Simulation summary

compound, space group, case, theory, result
Cu2Al3, -, "(0001) film, about 10 Å thick, with Co for the outermost Al", DFT (PBEsol), mean distance to the nearest neighbour 2.366 Å; height between the outermost atoms 8.124 Å; distance from a replaced site to the nearest atom of the rest of the film 2.331 Å
B20 manganese monosilicide, No. 198, "(001) slab, 6.8 Å thick layer", DFT (PBE), mean distance to the nearest neighbour 2.349 Å; distance between the film's outermost nuclei 5.344 Å; shortest distance between two atoms 2.328 Å
ordered In₀.₅Ga₀.₅Sb, No. 156, "(112̄0) slab, 4.5 Å thick layer", DFT (PBEsol), mean distance to the nearest neighbour 2.647 Å; distance between the film's outermost nuclei 3.021 Å; shortest distance between two atoms 2.604 Å
Ta2C, -, "(10-10) film, about 8 Å thick, with V for the outermost Ta", DFT (PBE), mean distance to the nearest neighbour 2.115 Å; height between the outermost atoms 6.395 Å; distance from a replaced site to the nearest atom of the rest of the film 2.017 Å
α-SnSe, Pnma, "sheet, 2 layers", rev-vdW-DF2, mean distance to the nearest neighbour 2.744 Å; height between the outermost atoms 8.729 Å; mean spacing of the layers 5.815 Å
GeTlY, No. 63, "(010) slab, 5.2 Å thick layer", DFT (PBE), mean distance to the nearest neighbour 3.039 Å; distance between the film's outermost nuclei 3.160 Å; shortest distance between two atoms 3.037 Å
TiNbSi2, Immm, "(010) surface, 6.8 Å film", DFT (PBE), mean distance to the nearest neighbour 2.588 Å; distance between the film's outermost nuclei 4.382 Å; shortest distance between two atoms 2.554 Å
B₂CoFe₂Ni, No. 42, "(110) slab, 5.4 Å thick layer", DFT (PBE), mean distance to the nearest neighbour 2.048 Å; distance between the film's outermost nuclei 4.690 Å; shortest distance between two atoms 1.959 Å